Computed values

When amorphous Sb27As17Te50Se6 is calculated with r²SCAN+rVV10 (remark: a learned potential made the glass; this method failed its lab check; its conductivities tend to be low), the thermal conductivity at 600 K from Allen-Feldman theory is 0.158 W/(m K).
When amorphous La53Ti35Y12 oxide is calculated with r²SCAN+rVV10 (remark: a learned potential made the glass; this method failed its lab check; its conductivities tend to be low), the thermal conductivity at 600 K from Allen-Feldman theory is 0.889 W/(m K).
When amorphous Ge32As28Se40 is calculated with r²SCAN+rVV10 (remark: a learned potential made the glass; this method failed its lab check; its conductivities tend to be low), the thermal conductivity at 100 K from Allen-Feldman theory is 0.156 W/(m K), the thermal conductivity at 150 K from Allen-Feldman theory is 0.168 W/(m K), the thermal conductivity at 200 K from Allen-Feldman theory is 0.173 W/(m K), the thermal conductivity at 250 K from Allen-Feldman theory is 0.175 W/(m K), the thermal conductivity at 400 K from Allen-Feldman theory is 0.178 W/(m K) and the thermal conductivity at 500 K from Allen-Feldman theory is 0.179 W/(m K).
When amorphous Si57H30N13 at 2.088 g/cm³ is calculated with r²SCAN+rVV10 (remark: a learned potential made the glass; this method failed its lab check; its conductivities tend to be low), the thermal conductivity at 100 K from Allen-Feldman theory is 0.326 W/(m K), the thermal conductivity at 150 K from Allen-Feldman theory is 0.426 W/(m K), the thermal conductivity at 200 K from Allen-Feldman theory is 0.487 W/(m K), the thermal conductivity at 250 K from Allen-Feldman theory is 0.525 W/(m K), the thermal conductivity at 400 K from Allen-Feldman theory is 0.582 W/(m K) and the thermal conductivity at 500 K from Allen-Feldman theory is 0.599 W/(m K).
We ran r²SCAN+rVV10 on amorphous Si0.61Ca0.39OxNy (N/(N+O) = 0.45) (remark: a learned potential made the glass; this method failed its lab check; its conductivities tend to be low) and found that its thermal conductivity at 100 K from Allen-Feldman theory is 0.462 W/(m K), its thermal conductivity at 150 K from Allen-Feldman theory is 0.651 W/(m K), its thermal conductivity at 200 K from Allen-Feldman theory is 0.780 W/(m K), its thermal conductivity at 250 K from Allen-Feldman theory is 0.870 W/(m K), its thermal conductivity at 400 K from Allen-Feldman theory is 1.02 W/(m K) and its thermal conductivity at 500 K from Allen-Feldman theory is 1.08 W/(m K).
We ran r²SCAN+rVV10 on amorphous In0.64Zn0.36O1.32 (remark: a learned potential made the glass; this method failed its lab check; its conductivities tend to be low) and found that its thermal conductivity at 100 K from Allen-Feldman theory is 0.478 W/(m K), its thermal conductivity at 150 K from Allen-Feldman theory is 0.621 W/(m K), its thermal conductivity at 200 K from Allen-Feldman theory is 0.717 W/(m K), its thermal conductivity at 250 K from Allen-Feldman theory is 0.781 W/(m K), its thermal conductivity at 400 K from Allen-Feldman theory is 0.876 W/(m K) and its thermal conductivity at 500 K from Allen-Feldman theory is 0.903 W/(m K).
When amorphous Ge45Sb25Te30 is calculated with r²SCAN+rVV10 (remark: a learned potential made the glass; this method failed its lab check; its conductivities tend to be low), the thermal conductivity at 100 K from Allen-Feldman theory is 0.152 W/(m K), the thermal conductivity at 150 K from Allen-Feldman theory is 0.160 W/(m K), the thermal conductivity at 200 K from Allen-Feldman theory is 0.163 W/(m K), the thermal conductivity at 250 K from Allen-Feldman theory is 0.164 W/(m K), the thermal conductivity at 400 K from Allen-Feldman theory is 0.166 W/(m K) and the thermal conductivity at 500 K from Allen-Feldman theory is 0.166 W/(m K).
When amorphous Zn0.71Sn0.29O1.29 is calculated with r²SCAN+rVV10 (remark: a learned potential made the glass; this method failed its lab check; its conductivities tend to be low), the thermal conductivity at 100 K from Allen-Feldman theory is 0.470 W/(m K), the thermal conductivity at 150 K from Allen-Feldman theory is 0.611 W/(m K), the thermal conductivity at 200 K from Allen-Feldman theory is 0.706 W/(m K), the thermal conductivity at 250 K from Allen-Feldman theory is 0.771 W/(m K), the thermal conductivity at 400 K from Allen-Feldman theory is 0.869 W/(m K) and the thermal conductivity at 500 K from Allen-Feldman theory is 0.897 W/(m K).
When amorphous In0.54Sn0.32Ga0.14O1.66 is calculated with r²SCAN+rVV10 (remark: a learned potential made the glass; this method failed its lab check; its conductivities tend to be low), the thermal conductivity at 100 K from Allen-Feldman theory is 0.443 W/(m K), the thermal conductivity at 150 K from Allen-Feldman theory is 0.586 W/(m K), the thermal conductivity at 200 K from Allen-Feldman theory is 0.685 W/(m K), the thermal conductivity at 250 K from Allen-Feldman theory is 0.754 W/(m K), the thermal conductivity at 400 K from Allen-Feldman theory is 0.860 W/(m K) and the thermal conductivity at 500 K from Allen-Feldman theory is 0.892 W/(m K).
When amorphous Hf58Sr29Al7Zr6 oxide is calculated with r²SCAN+rVV10 (remark: a learned potential made the glass; this method failed its lab check; its conductivities tend to be low), the thermal conductivity at 100 K from Allen-Feldman theory is 0.370 W/(m K), the thermal conductivity at 150 K from Allen-Feldman theory is 0.494 W/(m K), the thermal conductivity at 200 K from Allen-Feldman theory is 0.586 W/(m K), the thermal conductivity at 250 K from Allen-Feldman theory is 0.651 W/(m K), the thermal conductivity at 400 K from Allen-Feldman theory is 0.754 W/(m K) and the thermal conductivity at 500 K from Allen-Feldman theory is 0.786 W/(m K).
When amorphous Si0.87Zr0.13OxNy (N/(N+O) = 0.57) is calculated with r²SCAN+rVV10 (remark: a learned potential made the glass; this method failed its lab check; its conductivities tend to be low), the thermal conductivity at 100 K from Allen-Feldman theory is 0.426 W/(m K), the thermal conductivity at 150 K from Allen-Feldman theory is 0.655 W/(m K), the thermal conductivity at 200 K from Allen-Feldman theory is 0.829 W/(m K), the thermal conductivity at 250 K from Allen-Feldman theory is 0.960 W/(m K), the thermal conductivity at 400 K from Allen-Feldman theory is 1.20 W/(m K) and the thermal conductivity at 500 K from Allen-Feldman theory is 1.28 W/(m K).
When amorphous La50Zr50 oxynitride with 30% N is calculated with r²SCAN+rVV10 (remark: a learned potential made the glass; this method failed its lab check; its conductivities tend to be low), the thermal conductivity at 100 K from Allen-Feldman theory is 0.411 W/(m K), the thermal conductivity at 150 K from Allen-Feldman theory is 0.555 W/(m K), the thermal conductivity at 200 K from Allen-Feldman theory is 0.654 W/(m K), the thermal conductivity at 250 K from Allen-Feldman theory is 0.721 W/(m K), the thermal conductivity at 400 K from Allen-Feldman theory is 0.822 W/(m K) and the thermal conductivity at 500 K from Allen-Feldman theory is 0.851 W/(m K).
We ran r²SCAN+rVV10 on amorphous HfO2-BaO-Sc2O3 (35.9 mol% BaO and 2.6 mol% Sc2O3, balance HfO2) (remark: a learned potential made the glass; this method failed its lab check; its conductivities tend to be low) and found that its thermal conductivity at 100 K from Allen-Feldman theory is 0.334 W/(m K), its thermal conductivity at 150 K from Allen-Feldman theory is 0.436 W/(m K), its thermal conductivity at 200 K from Allen-Feldman theory is 0.512 W/(m K), its thermal conductivity at 250 K from Allen-Feldman theory is 0.565 W/(m K), its thermal conductivity at 400 K from Allen-Feldman theory is 0.648 W/(m K) and its thermal conductivity at 500 K from Allen-Feldman theory is 0.672 W/(m K).
When amorphous Ge20Sb26Se54 is calculated with r²SCAN+rVV10 (remark: a learned potential made the glass; this method failed its lab check; its conductivities tend to be low), the thermal conductivity at 100 K from Allen-Feldman theory is 0.144 W/(m K), the thermal conductivity at 150 K from Allen-Feldman theory is 0.152 W/(m K), the thermal conductivity at 200 K from Allen-Feldman theory is 0.155 W/(m K), the thermal conductivity at 250 K from Allen-Feldman theory is 0.157 W/(m K), the thermal conductivity at 400 K from Allen-Feldman theory is 0.159 W/(m K) and the thermal conductivity at 500 K from Allen-Feldman theory is 0.160 W/(m K).
We ran r²SCAN+rVV10 on amorphous Si72Ca16P6Ti6 oxide (remark: a learned potential made the glass; this method failed its lab check; its conductivities tend to be low) and found that its thermal conductivity at 600 K from Allen-Feldman theory is 0.989 W/(m K).
When amorphous SiO2-La2O3-P2O5 (26 mol% La2O3 and 7.3 mol% P2O5, balance SiO2) is calculated with r²SCAN+rVV10 (remark: a learned potential made the glass; this method failed its lab check; its conductivities tend to be low), the thermal conductivity at 600 K from Allen-Feldman theory is 0.681 W/(m K).
When amorphous SiO2-BaO (34 mol% BaO, balance SiO2) is calculated with r²SCAN+rVV10 (remark: a learned potential made the glass; this method failed its lab check; its conductivities tend to be low), the thermal conductivity at 600 K from Allen-Feldman theory is 0.638 W/(m K).
When amorphous Hf0.5Y0.33Zr0.17OxNy (N/(N+O) = 0.22) is calculated with r²SCAN+rVV10 (remark: a learned potential made the glass; this method failed its lab check; its conductivities tend to be low), the thermal conductivity at 600 K from Allen-Feldman theory is 0.979 W/(m K).
We ran r²SCAN+rVV10 on amorphous Hf0.59Al0.41OxNy (N/(N+O) = 0.46) (remark: a learned potential made the glass; this method failed its lab check; its conductivities tend to be low) and found that its thermal conductivity at 600 K from Allen-Feldman theory is 0.936 W/(m K).
When amorphous Si0.89Mg0.11O1.89 is calculated with r²SCAN+rVV10 (remark: a learned potential made the glass; this method failed its lab check; its conductivities tend to be low), the thermal conductivity at 600 K from Allen-Feldman theory is 1.17 W/(m K).
We ran r²SCAN+rVV10 on amorphous SrO/La2O3-doped SiO2 (11 mol% SrO and 10.5 mol% La2O3) (remark: a learned potential made the glass; this method failed its lab check; its conductivities tend to be low) and found that its thermal conductivity at 100 K from Allen-Feldman theory is 0.362 W/(m K), its thermal conductivity at 150 K from Allen-Feldman theory is 0.485 W/(m K), its thermal conductivity at 200 K from Allen-Feldman theory is 0.571 W/(m K), its thermal conductivity at 250 K from Allen-Feldman theory is 0.634 W/(m K), its thermal conductivity at 400 K from Allen-Feldman theory is 0.746 W/(m K) and its thermal conductivity at 500 K from Allen-Feldman theory is 0.786 W/(m K).
When amorphous Hf44Y35Ti21 oxide is calculated with r²SCAN+rVV10 (remark: a learned potential made the glass; this method failed its lab check; its conductivities tend to be low), the thermal conductivity at 600 K from Allen-Feldman theory is 1.01 W/(m K).
We ran r²SCAN+rVV10 on amorphous As41Ge22S37 (remark: a learned potential made the glass; this method failed its lab check; its conductivities tend to be low) and found that its thermal conductivity at 100 K from Allen-Feldman theory is 0.158 W/(m K), its thermal conductivity at 150 K from Allen-Feldman theory is 0.172 W/(m K), its thermal conductivity at 200 K from Allen-Feldman theory is 0.179 W/(m K), its thermal conductivity at 250 K from Allen-Feldman theory is 0.183 W/(m K), its thermal conductivity at 400 K from Allen-Feldman theory is 0.187 W/(m K) and its thermal conductivity at 500 K from Allen-Feldman theory is 0.188 W/(m K).
When amorphous Ti72Nb28 oxide is calculated with r²SCAN+rVV10 (remark: a learned potential made the glass; this method failed its lab check; its conductivities tend to be low), the thermal conductivity at 600 K from Allen-Feldman theory is 1.23 W/(m K).
We ran r²SCAN+rVV10 on amorphous N0.38Si0.32H0.3 (mass density 2.261 g cm⁻³) (remark: a learned potential made the glass; this method failed its lab check; its conductivities tend to be low) and found that its thermal conductivity at 100 K from Allen-Feldman theory is 0.337 W/(m K), its thermal conductivity at 150 K from Allen-Feldman theory is 0.508 W/(m K), its thermal conductivity at 200 K from Allen-Feldman theory is 0.637 W/(m K), its thermal conductivity at 250 K from Allen-Feldman theory is 0.736 W/(m K), its thermal conductivity at 400 K from Allen-Feldman theory is 0.921 W/(m K) and its thermal conductivity at 500 K from Allen-Feldman theory is 0.988 W/(m K).
When amorphous Sn69W16Zn15 oxide is calculated with r²SCAN+rVV10 (remark: a learned potential made the glass; this method failed its lab check; its conductivities tend to be low), the thermal conductivity at 100 K from Allen-Feldman theory is 0.386 W/(m K), the thermal conductivity at 150 K from Allen-Feldman theory is 0.507 W/(m K), the thermal conductivity at 200 K from Allen-Feldman theory is 0.590 W/(m K), the thermal conductivity at 250 K from Allen-Feldman theory is 0.648 W/(m K), the thermal conductivity at 400 K from Allen-Feldman theory is 0.741 W/(m K) and the thermal conductivity at 500 K from Allen-Feldman theory is 0.770 W/(m K).
We ran r²SCAN+rVV10 on amorphous Zr57Al33Hf10 oxide (remark: a learned potential made the glass; this method failed its lab check; its conductivities tend to be low) and found that its thermal conductivity at 100 K from Allen-Feldman theory is 0.456 W/(m K), its thermal conductivity at 150 K from Allen-Feldman theory is 0.668 W/(m K), its thermal conductivity at 200 K from Allen-Feldman theory is 0.827 W/(m K), its thermal conductivity at 250 K from Allen-Feldman theory is 0.942 W/(m K), its thermal conductivity at 400 K from Allen-Feldman theory is 1.13 W/(m K) and its thermal conductivity at 500 K from Allen-Feldman theory is 1.19 W/(m K).
We ran r²SCAN+rVV10 on amorphous Hf0.82Zr0.1La0.08OxNy (N/(N+O) = 0.42) (remark: a learned potential made the glass; this method failed its lab check; its conductivities tend to be low) and found that its thermal conductivity at 600 K from Allen-Feldman theory is 0.928 W/(m K).
When amorphous Si0.65Al0.3Ca0.05OxNy (N/(N+O) = 0.52) is calculated with r²SCAN+rVV10 (remark: a learned potential made the glass; this method failed its lab check; its conductivities tend to be low), the thermal conductivity at 100 K from Allen-Feldman theory is 0.478 W/(m K), the thermal conductivity at 150 K from Allen-Feldman theory is 0.748 W/(m K), the thermal conductivity at 200 K from Allen-Feldman theory is 0.951 W/(m K), the thermal conductivity at 250 K from Allen-Feldman theory is 1.10 W/(m K), the thermal conductivity at 400 K from Allen-Feldman theory is 1.37 W/(m K) and the thermal conductivity at 500 K from Allen-Feldman theory is 1.46 W/(m K).
We ran r²SCAN+rVV10 on amorphous Sn69Zn31 oxide (remark: a learned potential made the glass; this method failed its lab check; its conductivities tend to be low) and found that its thermal conductivity at 600 K from Allen-Feldman theory is 0.916 W/(m K).
When amorphous Y2O3-ZrO2-HfO2 (26.4 mol% HfO2 and 25.8 mol% Y2O3, balance ZrO2) is calculated with r²SCAN+rVV10 (remark: a learned potential made the glass; this method failed its lab check; its conductivities tend to be low), the thermal conductivity at 600 K from Allen-Feldman theory is 1.05 W/(m K).
We ran r²SCAN+rVV10 on amorphous Al2O3-doped HfO2 (22.7 mol% Al2O3) (remark: a learned potential made the glass; this method failed its lab check; its conductivities tend to be low) and found that its thermal conductivity at 600 K from Allen-Feldman theory is 1.06 W/(m K).